Computed values

PBEsol + Boltzmann transport with a constant mean free path run on AlTi4N3 MAX phase, r2SCAN structure (remark: the same calculation in r2SCAN missed its lab check) finished: Hall carrier density at 295 K from the absolute value of the average Hall coefficient = 2.15 ×10²² cm⁻³, ratio of Hall mobility to mean free path (in nm) at 295 K = 0.518 cm²/Vs
HSE06 hybrid DFT run on 4H-SiC [No. 186], interstitial H paired with B replacing Si, 4H polytype, charge -1, spin 1/2, on the hexagonal site of Si, about C3v symmetry, nucleus: C with 4 Si at 1.88 to 1.91 Å, 4.33 Å from the atom with the most spin, mean of 3 alike finished: principal ¹³C hyperfine coupling constant of smallest magnitude = 26.8 MHz, ¹³C hyperfine tensor eigenvalue with the second-largest absolute value = 26.9 MHz, ¹³C hyperfine principal value A_zz (largest in magnitude) = 31.0 MHz, core spin-polarisation contribution to the ¹³C Fermi contact term = -0.88 MHz
ωB97X-D3(BJ) run on gas-phase oxidative addition (OA) step [Rh(acac)(CO)] + CH3OH → [RhH(CH3O)(acac)(CO)], acac: acetylacetonate (remark: a species has a lower, rearranged form) finished: Hirshfeld charge on Rh in the product = 0.46 e
DD-RSH-CAM run on cubic Sc2O3, La replacing Sc, on the 8a site with 6 O neighbours at a mean 2.12 Å (remark: less sure for a partly filled d or f shell; the carriers may be the host's own; a charge may not be stable; the host's gap may be too wide) finished: ε(2+/+) − E_v = 0.67 eV, E_c − ε(2+/+) = 6.61 eV
rev-vdW-DF2 run on the reaction Mo(CH2CHCH2)(Cp)* → Mo(Cp)* + CH2CHCH2* on Mo(321) (remark: this method missed its lab check) finished: intrinsic activation energy of the surface step, from the adsorbed reactant = 1.15 eV
r2SCAN+rVV10//rev-vdW-DF2 run on Al(C2H5)2Cp adsorbed on Al/Ni-terminated NiAl(110) (remark: the same calculation in rev-vdW-DF2 missed its lab check on binding energies; some starts fell apart, so it may be short-lived) finished: ΔG of adsorption at 200 °C and a pressure of 10 Pa, harmonic adsorbate model = -0.25 eV, ΔG of adsorption at 300 °C and a pressure of 10 Pa, harmonic adsorbate model = 0.06 eV, ΔG of adsorption at 400 °C and a pressure of 10 Pa, harmonic adsorbate model = 0.37 eV
ωB97X-D3(BJ) run on the product complex of the gas-phase ligand exchange NbF5 + Al(CH3)3 → Nb(CH3)F4 + Al(CH3)2F, singlet finished: Al–F distance (bond formed in the reaction) = 1.82 angstrom, Al-F Mayer bond order (bond formed by the reaction) = 0.56
scalar-relativistic CCSD(T) run on isolated Be⁰–Ta⁰ atom pair, lowest electronic state found, relative to the separate atoms (remark: not checked against measurements) finished: E_int at R = 0.45 Å = 640.3 eV, E_int at R = 0.5 Å = 467.0 eV, E_int at R = 0.6 Å = 263.8 eV
HSE06 hybrid DFT run on α-Al2O3 [No. 167], Ge_i migration, path: the lowest for long-range travel, charge +4 (remark: a rival form or path lies close; not checked against measurements) finished: lowest eigenvalue of the saddle-point elastic dipole tensor relative to the orientation-averaged ground state (positive for lattice expansion) = 1.6 eV, middle eigenvalue of ΔP = P_saddle − ⟨P_ground state⟩, with ⟨ ⟩ the average over orientations (positive for lattice expansion) = 8.7 eV, largest principal value of the saddle-point elastic dipole tensor relative to the orientationally averaged ground-state dipole tensor (positive for lattice expansion) = 23.8 eV
HSE06 hybrid DFT run on zinc-blende GaAs [F-43m], interstitial H, charge 0, spin 1/2, about C3v symmetry, nucleus: Ga with 1 H at 1.68 Å and 3 As at 2.43 Å, 3.39 Å from the atom with the most spin (remark: this charge is never the stable one) finished: Voronoi atomic spin population ρ = 0.138 electrons, s-projected spin magnetization within the atom's PAW sphere = 0.066 electrons, p-orbital spin population in the atom's PAW sphere = 0.151 electrons, integrated d spin density inside the atomic PAW sphere = 0.004 electrons
r2SCAN+rVV10 run on antipolar orthorhombic (Pbca) Hf0.5Zr0.5O2 with Y on 6.25% of the cation sites and compensating vacancies on 1.56% of the O sites, clamped to the polar phase's (001) plane at +1% biaxial strain, in its own lowest orientation, one quasi-random Hf15Zr15Y2O63 cell finished: effective coordination number (ECN) of O = 3.4, mean interatomic distance from O to its bonded neighbors = 2.147 angstrom
r2SCAN ΔSCF on r2SCAN+rVV10 geometries run on silylated SiO2 (α-cristobalite, (101) face) with 2.4 –OSi(CH₃)₃ and 2.4 residual OH per nm², F atom (bonded to Si of the surface) of reacted NF3 (split into CH3F2N (with CH3 from the slab, with no bond to the surface) and F (on Si)), coverage 0.61 per nm² (remark: its lab check passed, but had no case like this; one of several forms of this termination; other products may be lower) finished: F 1s core-electron binding energy (CEBE) from the adsorbate-free substrate's vacuum level on a scale anchored to one measured line = 691.01 eV
r2SCAN + Boltzmann transport with a constant mean free path run on Pt3Tl2 [No. 194], r2SCAN structure (remark: not checked against measurements) finished: [ρ(B) − ρ(0)]/ρ(0) (orbital, B ⊥ J, mean of three axes, Bλ = 100 T nm) = 2.6 %, [ρ(B) − ρ(0)]/ρ(0) (orbital, B ⊥ J, mean of three axes, Bλ = 1000 T nm) = 87 %, longitudinal orbital MR ratio [ρ(B) − ρ(0)]/ρ(0) at Bℓ = 100 T nm, three-axis mean = 0.60 %, longitudinal orbital MR ratio [ρ(B) − ρ(0)]/ρ(0) at Bℓ = 1000 T nm, three-axis mean = 11 %
r2SCAN meta-GGA run on interstitial hydrogen near the interface between Si3N4 and Si(001), 0.5 Å into the Si from interface 1, bonded to 1 N at charge +1, bonded to 2 Si at charge -1 (remark: one site in one model; shallow levels aren't counted) finished: defect charge stable across the Si bandgap = 1 e
r2SCAN+rVV10 run on a 5-atom Ag cluster on Cu(111), unreacted with the surface (remark: this method missed its lab check) finished: energy of the heaped or upright form less the flat-lying form = 0.54 eV
RPBE//rev-vdW-DF2 run on surface reaction between RuCl(CO)3* and AlH3Cl* giving RuHCl(CO)3* and AlH2Cl* on ruthenium (0001) (remark: only an estimate, as no saddle converged) finished: energy barrier measured from the isolated adsorbed reactants = 0.96 eV